Calculations on polar o-HfO2 with 6.25% of the cations replaced by Sn (clamped to the polar phase's (001) plane at 0% biaxial strain, in its own lowest orientation, one quasi-random Hf30Sn2O64 cell) with r2SCAN+rVV10 yield an effective coordination number of Sn of 6.6, an average bond length of Sn of 2.116 Å, an effective coordination number of Hf of 6.8, an average bond length of Hf of 2.132 Å, an effective coordination number of O of 3.4 and an average bond length of O of 2.129 Å.